compound & space group & system & method & remark & result & measured \\
\hline
Cs$_{3}$ReO$_{4}$(100) slab & I-42m, #121 & thickness t = 10.1 Å & r2SCAN meta-GGA & - & ionization potential (IP) 2.96 eV & - \\
MgZn$_{3}$S$_{2}$Se$_{2}$ & P3m1, #156 & Ga$_\text{Zn}$ center (site 4 of 6), 1-in-18 replacement & DFT (PBEsol) & - & calculated maximum bandgap in the neighbourhood of the Fermi energy 1.137 eV; calculated energy gap between occupied and unoccupied states 0.000 eV & - \\
Ba$_{2}$RuRhGe$_{2}$ & P-4m2, #115 & Pt$_\text{Rh}$ center, 1-in-4 replacement & SG4 & - & density of states within about 0.4 eV of the Fermi energy 0.599 states/eV per atom & - \\
Sr2Pt5Ag5 & Pmmm & - & HSE06 hybrid DFT & - & density of states within about 0.4 eV of the Fermi energy 0.273 states/eV per atom & - \\
V$_{7}$Ge & Pm-3, #200 & Al$_\text{Ge}$ center, 1-in-4 replacement & r2SCAN+D3(BJ)-ATM & - & density of states within about 0.4 eV of the Fermi energy 1.009 states/eV per atom & - \\
Au$_{4}$Ag$_{5}$(100) slab & I4/mmm, #139 & thickness t = 8.6 Å & r2SCAN meta-GGA & - & calculated VBM–CBM gap 0.00 eV & - \\
Ti4MoNi & P4/mmm & (110) surface, 6.6 Å film & WC & - & density of states within about 0.2 eV of the Fermi energy 1.417 states/eV per atom & - \\
Y$_{3}$RhNi(010) slab & P2$_{1}$/m, #11 & thickness t = 3.9 Å & HSE06 hybrid DFT & - & density of states within about 0.2 eV of the Fermi energy 0.527 states/eV per atom & - \\
Ca$_{2}$YGa$_{6}$ & - & (10-10) slab, ~13 Å thick ({11-20} of the parent hexagonal lattice), outermost Ca replaced by Sc & r2SCAN meta-GGA & - & work function φ 4.59 eV & - \\
LuBiO$_{4}$ & C2/c, #15 & - & DFT (PBEsol) & - & bulk elastic modulus 144 GPa & - \\
Cu$_{3}$Sn(100) slab & I4/mmm, #139 & thickness t = 3.8 Å & r2SCAN+SOC & doubtful & density of states within about 0.2 eV of the Fermi energy 0.414 states/eV per atom & - \\
monoclinic YNbO$_{4}$ & - & Mn$_\text{Nb}$ center, 1-in-4 replacement & DFT (PBEsol) & - & net spin magnetic moment per cell 2 μ_B; highest spin moment of any atom 1.486 μ_B & - \\
Zr$_{10}$Ta$_{2}$AsN$_{11}$ & P1, #1 & - & DFT-LDA & - & density of states within about 0.4 eV of the Fermi energy 0.339 states/eV per atom & - \\
Au$_{8}$In$_{3}$ & C2/m, #12 & Sn$_\text{In}$ center (next to 11 Au and 1 In), 1-in-9 replacement & r2SCAN+SOC & - & density of states within about 0.4 eV of the Fermi energy 0.281 states/eV per atom & - \\
In$_{2}$Sn$_{7}$(10-10) slab & P-31m, #162 & thickness t = 19.7 Å & DFT (PBEsol) & - & surface energy γ 0.51 J/m² & - \\
Ag$_{7}$Al(100) slab & I4/mmm, #139 & thickness t = 10.1 Å & r2SCAN meta-GGA & - & work function φ 4.24 eV & - \\
Cu2ZrS3 & P21/m & sheet, 1 layer & r2SCAN+D3(BJ) & - & E$_{f}$ -0.91 eV per atom & - \\
Ba4SbBr5 & C2/m & (110) surface, 19.0 Å film & HSE06 hybrid DFT & - & calculated E$_{g}$^dir 2.185 eV & - \\
orthorhombic SrSnO$_{3}$ & Pnma, #62 & Br$_\text{O}$ center (4-fold site), 1-in-24 replacement & EV93 & - & calculated maximum bandgap in the neighbourhood of the Fermi energy 1.840 eV; calculated energy gap between occupied and unoccupied states 0.000 eV & SrSnO3 (Pnma): optical gap 3.88 eV (298 K, direct allowed transition, undoped, UV-visible absorption) \\
Ti$_{2}$TaIr(110) slab & P4/mmm, #123 & thickness t = 6.5 Å & HSE06 hybrid DFT & - & work function φ 4.62 eV & - \\
RhPt & P4/nmm, #129 & - & HSE06 hybrid DFT & - & density of states within about 0.4 eV of the Fermi energy 0.999 states/eV per atom & - \\
Fe2Co2Ni & I4mm & (110) surface, 6.9 Å film & r2SCAN+rVV10 & - & density of states within about 0.2 eV of the Fermi energy 0.749 states/eV per atom; spin polarisation in the vicinity of the Fermi level -56.64 %; highest spin moment of any atom 3.187 μ_B & - \\
La6Ge2Te3S & P-1 & neutral La interstitial, 36-atom cell & WC & - & density of states within about 0.4 eV of the Fermi energy 0.470 states/eV per atom & - \\
LiLa2TaO6 & R-3 & (11-20) surface, 11.3 Å film & r2SCAN meta-GGA & doubtful: it includes the strain energy of another functional's geometry & surface energy γ 0.99 J/m² & - \\